Simulation summary

| Compound | Symmetry | Case | Method | Remark | Result |
|---|---|---|---|---|---|
| an isolated pair of neutral H and Sr atoms | - | lowest electronic state found, relative to the separate atoms | scalar-relativistic PBE0 | not checked against measurements | interaction energy (0.6 Å apart) 65.64 eV; interaction energy (0.7 Å apart) 40.96 eV; interaction energy (0.8 Å apart) 26.58 eV; interaction energy (0.9 Å apart) 17.61 eV; interaction energy (1 Å apart) 11.73 eV; interaction energy (1.1 Å apart) 7.740 eV |
| bare Ru(0001) | - | reaction [C5H7O2]* + RuCpEt(CO)2 → [C5H7O2]Ru(C5H5)Et(CO)* + CO (RuCpEt(CO)2 = dicarbonyl(cyclopentadienyl)(ethyl)ruthenium) at a full inhibitor layer of acetylacetone (enol) (bound by Hacac → C5H7O2* + ½ H2; 2.5 per nm²), less one molecule per cell,, 1.57 nm² cell | rev-vdW-DF2//r2SCAN+rVV10 | not checked against measurements; from a constrained structure, not a true saddle | transition-state energy (relative to the separated reactants) 0.56 eV; activation barrier (from the adsorbed state) 1.31 eV |
| OH⁻ attack on Si(GeH3)(OH)2–H (molecular model of SiGe) in water with rupture of the Si–H bond | - | 3 further explicit waters, etchant at 1 mol/L, associative path | ωB97M-V/SMD//B3LYP-D4 | this method missed its lab check; the change with temperature is unreliable | Gibbs energy barrier at 80 °C (largest rise from the reactants or any minimum reached first) 48.2 kJ/mol; log10 of the Eyring rate per bond in s⁻¹ (80 °C, 1 mol/L of etchant) 5.7 |
| yttrium–gadolinium co-doped tetragonal ZrO2 (P42/nmc), on 6.25% and 6.25% of cation sites respectively, with 3.12% of O sites vacant as compensation | - | stress-free, one quasi-random Zr28Y2Gd2O62 cell | DFT (LDA) | not checked against measurements | mean optical permittivity 5.42 |
| InGaZnO4 (amorphous, low density, 4.75 g/cm³) | - | Zn atom (bonded to 4 O; 3.79 Å from the defect) at an O vacancy holding one H (charge -1; as H on metal; the missing O was bonded to 2 In and 1 Ga; nearest metals Ga at 1.9 Å, In at 2.0 Å, In at 2.2 Å, Zn at 3.3 Å and Zn at 3.4 Å) | DFT-r2SCAN | such values missed their lab check; a learned potential made the glass; the structure isn't a minimum in HSE06; metals trap two of the electrons, and in HSE06 such forms are almost never as stable as charge +1 | quadrupole coupling C_Q of ⁶⁷Zn -27.4 MHz; field-gradient asymmetry η 0.65 |
| hexagonal close-packed Sr | - | r2SCAN structure | r2SCAN + Boltzmann transport with a constant mean free path | this method missed its lab check | apparent carrier density from the size of the mean Hall coefficient at 295 K 0.560 ×10²² cm⁻³; Hall mobility at 295 K per nm of mean free path 4.00 cm²/(V s) |
| Hf0.5Zr0.5O2 (polar orthorhombic Pca2₁) doped with Y on 6.25% of the cation sublattice and charge-balanced by vacancies on 1.56% of O sites | - | (111) film at +2% biaxial strain, one quasi-random Hf15Zr15Y2O63 cell, uniform polarization reversal with oxygen crossing the cation planes, through Pbcm | r2SCAN+rVV10 | this method missed its lab check; real films switch at far lower fields | intrinsic coercive field from the path's steepest slope (forward) 18.6 MV/cm; intrinsic coercive field from the path's steepest slope (backward) 17.1 MV/cm |
| HF2⁻-mediated Hf–O bond breaking with NH4⁺ participation in the HfO2 model compound Hf(OH)3-OHf(OH)3 in water | - | 3 further explicit waters, etchant at 1 mol/L, its parts already together, an alternative to the lowest path found, a path on which the metal first binds the new group | r2SCAN-D4/SMD//B3LYP-D4 | this method missed its lab check; the metal has fewer neighbors than in many solids, so may react far more easily than its film; the metal may hold too few waters; ωB97M-V's barriers on metals are below measured ones; forms with a further bridge, which can be much lower, were left out | Gibbs energy barrier at 25 °C (largest rise from the reactants or any minimum reached first) 83.2 kJ/mol |
| zinc-blende BN | - | O_N-V_B pair, charge -2, C3v symmetry, atom: the defect's O, with 3 B as neighbours | PBEsol at r2SCAN's lattice | - | single-atom (Einstein) wavenumber (stiffest axis, with all other atoms held) 734 cm-1 |
| SiH3OC(CH3)(CHC(CH3)(O))* → SiH2OC(CH3)(CHC(CH3)(O))* + H* on Ir(211) | - | - | optB88-vdW//rev-vdW-DF2 | the same calculation in rev-vdW-DF2 missed its lab check; it probably has a faster way to split; the saddle is mainly another motion than the bond's breaking | energy of the transition state relative to the gas-phase reactant -2.56 eV |
| aqueous half-reaction [Sb(OH)4(H2O)2]⁺ + 2 H⁺ + 2 e⁻ ⇌ [Sb(OH)2(H2O)2]⁺ + 2 H2O | - | - | ωB97M-V/SMD//B3LYP-D4 with 12 explicit outer waters plus a DLPNO-CCSD(T) correction found without them | the method's mean absolute error on like measurements is 0.09 V | standard reduction potential vs SHE 0.59 V |
| tetragonal Mo2N | I41/amd, #141 | random distribution of Si on the Mo sublattice, 12.0 per 100 lattice sites, or 18% of the Mo sites | r2SCAN on PBEsol geometries | the perfect host distorts too; even the perfect host changes shape in PBEsol, so it may not keep this structure; a cell changed shape, which a film might not allow | rough share of the projected density of states at the Fermi level (on Mo) 91 %; rough share of the projected density of states at the Fermi level (on N) 6 %; rough share of the projected density of states at the Fermi level (on Si) 2 % |
| bare Si0.5Ge0.5(100), with buckled dimers (p(2×2)) | - | surface Si atom (bonded to 2 Si and Ge, and to O of the adsorbate; 0.7 Å below the adsorbate-free surface's top heavy atom) beside intact adsorbed acetic acid, coverage 0.82 per nm² | HSE06 ΔSCF on r2SCAN+rVV10 geometries | one random arrangement of the alloy | core-level Si 2p3/2 binding energy (from the vacuum level of the adsorbate-free surface, calibrated to one measured line) 105.12 eV; core-level Si 2p3/2 binding-energy shift (relative to the substrate's own line) 0.89 eV |
| amorphous SiO2 on rutile SnO2(101) | - | mean line of the regular O atoms inside the amorphous SiO2 in a stack | HSE06 ΔSCF | one small model of the interface; includes this model's interface dipole | core-level O 1s binding energy (from the valence band maximum of rutile SnO2, calibrated to one measured line) 528.77 eV |
| a parallel bilayer of PtSe2 on HfS2 midway between AbC AbC and AbC BcA stacking | - | sites lettered from the bottom, anions in capitals, strained to a common lattice | rev-vdW-DF2 | not checked against measurements | electrostatic potential step (vacuum above minus below) 21.1 mV |
| 3C-SiC | F-43m, #216 | Ca_Si, charge +1, 3 unpaired electrons, no free-carrier scattering | r2SCAN + T-matrix and Boltzmann transport | this method missed its lab check on dopants that give free carriers; the defect's scattering is probably a little low; leaves out scattering by the defect's spin or reorientation; may not be converged in the phonon mesh | lattice thermal conductivity at 300 K (1e17 defects/cm³) 502 W/(m K); lattice thermal conductivity at 300 K (1e18 defects/cm³) 478 W/(m K); lattice thermal conductivity at 300 K (1e19 defects/cm³) 367 W/(m K); lattice thermal conductivity at 300 K (1e20 defects/cm³) 161 W/(m K) |
| silicon–chromium neutral-atom pair in isolation | - | lowest electronic state found, head-on collision, by centre-of-mass energy | scalar-relativistic CCSD(T) | not checked against measurements | distance of closest approach (at 1 eV) 1.743 Å; distance of closest approach (at 3 eV) 1.616 Å; distance of closest approach (at 10 eV) 1.397 Å; distance of closest approach (at 30 eV) 1.161 Å; distance of closest approach (at 100 eV) 0.908 Å; distance of closest approach (at 1000 eV) 0.443 Å |
| reaction COOH* → CO* + OH* on Mo/Si-terminated tetragonal MoSi2(110) | - | - | optB88-vdW//rev-vdW-DF2 | not checked against measurements | reaction energy (each species adsorbed separately) -1.29 eV |
| 2H-MoSe2 (P63/mmc) with As on 2.08% of the Se sites (6.7×10²⁰ cm⁻³) | - | bulk layered crystal, periodic array of neutral dopants, at the undoped r2SCAN+rVV10 lattice, no spin-orbit coupling | LAK on r2SCAN+rVV10 geometries | the same calculation in HSE06 missed its lab check; the sampled k-points may miss some valleys | optical effective mass of the holes 1.03 m_e; unscreened plasma energy 0.949 eV |
| La,Cl-codoped t-ZrO2 (P42/nmc) with 3.12% La on the cation sublattice and 1.56% Cl on the anion sublattice | - | stress-free, one quasi-random Zr31LaO63Cl cell | r2SCAN+rVV10 | the tetragonal cell is distorted, and is tetragonal only on average | volume per cation site 34.67 Å³ |
| a-MoO3 with 4.1 OH/nm² (Mo native oxide model) | - | reaction O-H* + Ru(EtCp)2 → O-Ru(EtCp)* + EtCpH (Ru(EtCp)2 = bis(ethylcyclopentadienyl)ruthenium), 1.46 nm² cell, gas at 10 Pa | transition-state theory on optB88-vdW//r2SCAN+rVV10 | r2SCAN+rVV10 missed its lab check on sticking probabilities; an electron probably moves on adsorption; its electronic state is in doubt; one patch of a glass that a learned potential made; the adsorbed molecule is an ion | Arrhenius activation energy of the reaction from the adsorbed state (250 °C) 1.27 eV; log10 of the rate constant of the reaction from the adsorbed state in s⁻¹ (250 °C) -0.5 |
| WCl5 on TiN(111) with the next N layer replaced by a full layer of O | - | coverage 1.08 per nm², intact | r2SCAN+rVV10 | not checked against measurements; an idealized termination; at best metastable, as a reacted form is lower in r2SCAN+rVV10 | adsorption energy (negative if bound) -0.51 eV |
| the gas-phase dissociative electron attachment e⁻ + dmp → (CH3)2NCH2CH2 + CH2⁻ | - | parent molecule: 3-dimethylaminopropyl radical | B2GP-PLYP-D3(BJ)//ωB97X-D3(BJ) | not checked against measurements | thermochemical threshold energy at 0 K 3.58 eV |
| gaseous Se(SiMe3)Cl | - | name: chloro(trimethylsilyl)selenium | CCSD(T)//ωB97X-D3(BJ) | not checked against measurements | vertical ionization energy 8.71 eV; adiabatic ionization energy 8.45 eV; vertical electron affinity 0.31 eV; adiabatic electron affinity 1.75 eV; anion vertical detachment energy 3.06 eV |